{"compound": "Sc4Ta2C4O", "space_group": "#164", "method": "DFT-r2SCAN", "computed band gap [eV]": 0.00}
{"compound": "SiTeS", "space_group": "P-1", "method": "r²SCAN+D4", "shear modulus [GPa]": 8, "Young's modulus [GPa]": 19}
{"compound": "bismuth aluminum tin oxide (BiAlSn6O16)", "space_group": "#3", "method": "DFT-r2SCAN", "volume [Å³/atom]": 11.7}
{"compound": "TeSe3O", "space_group": "#1", "system": "N_O defect", "method": "the study of a defect (r²SCAN+rVV10, against HSE06's band edges, with one trapped carrier's self-interaction removed)", "defect's formation energy in mid-gap, under the growth that favours it [eV]": 2.18}
{"compound": "MgCd3Sb8Si2Br16", "space_group": "#156", "method": "DFT-HSE06", "computed band gap [eV]": 1.41}
{"compound": "SrBON", "space_group": "#161", "method": "DFT-HSE06", "computed band gap [eV]": 4.73}
{"compound": "Ba8Cu4(NO4)(AsO4)7", "space_group": "#6", "method": "r²SCAN+U", "formation energy [eV/atom]": -2.03}
{"compound": "CaIn2As2", "space_group": "P63/mmc", "method": "DFT-r2SCAN", "bulk modulus [GPa]": 53}